{"compound": "BiAl2Sb", "space_group": "I-42d", "method": "HSE06+D3", "volume per atom [A^3/atom]": 29}
{"compound": "ordered In0.5GaAl0.5O3", "space_group": "C2/c", "method": "HSE06", "volume per atom [A^3/atom]": 11}